First-principles data

Calculations on UPtAs [No. 194] with BEEF-vdW yield a formation energy of -0.78 eV per atom.
Calculations on L21 MgNi2Sb with r²SCAN+rVV10 yield a formation energy of -0.21 eV per atom.
Calculations on TiCr2H6 [No. 71] (spin polarization neglected) with DFT-r2SCAN yield a formation energy of -0.07 eV per atom.
Calculations on Co2(PO4)F [I41/amd] with r²SCAN+rVV10 yield a formation energy of -1.99 eV per atom.
Calculations on BaTaWO6 [No. 10] (spin polarization neglected) with DFT-r2SCAN yield a formation energy of -2.88 eV per atom.
With r²SCAN+rVV10, we obtain for Cs2FeAuBr6 [No. 139] a formation energy of -1.13 eV per atom.
With DFT-r2SCAN, we obtain for YAlO3 [No. 167] a formation energy of -3.61 eV per atom. When YAlO3 (perovskite, Pnma) is measured, the formation enthalpy is -1813.4 kJ/mol (298 K).
With DFT-r2SCAN, we obtain for BeZrN2 [Pnma] a formation energy of -1.52 eV per atom.
With DFT-r2SCAN, we obtain for Li2La2Si3 [No. 63] a formation energy of -0.69 eV per atom.
With r²SCAN+U, we obtain for BaCo2O4 [Cmce] a formation energy of -1.63 eV per atom.
With DFT-r2SCAN, we obtain for WGa4 [Im-3m] a formation energy of -0.09 eV per atom.
Calculations on TlLaOS2 [No. 129] with r²SCANh yield a formation energy of -1.88 eV per atom.
With r²SCAN+U, we obtain for Ca2CrSbO6 [No. 146] a formation energy of -2.61 eV per atom.
With r²SCAN+U, we obtain for MgFe4MoO8 [No. 12] a formation energy of -1.90 eV per atom.
Calculations on Mo2TcB2 [No. 127] with DFT-r2SCAN yield a formation energy of -0.39 eV per atom.
With DFT-PBE, we obtain for V2WMo6Zn [No. 166] a formation energy of 0.01 eV per atom.
With DFT-HSE06, we obtain for LiMnPd2O4 [Cccm] a formation energy of -1.26 eV per atom.
Calculations on (P3N3Br6)(Br2) [No. 8] with r²SCAN+rVV10 yield a formation energy of -0.32 eV per atom.
Calculations on NH4PCl4 [C2/m] with r²SCAN+D4 yield a formation energy of -0.70 eV per atom.
Calculations on FeRhSi [P-3m1] with r²SCAN+rVV10 yield a formation energy of -0.46 eV per atom.
Calculations on Sr3MoO6 [P21/c] with DFT-r2SCAN yield a formation energy of -2.86 eV per atom.
Calculations on Li4BiS2Br3 [No. 166] with r²SCAN+D4 yield a formation energy of -1.39 eV per atom.
With r²SCAN+rVV10, we obtain for Mn(NH3)Se [No. 11] a formation energy of -0.56 eV per atom.
Calculations on Cs2TeO3 [P321] with r²SCAN+rVV10 yield a formation energy of -1.67 eV per atom.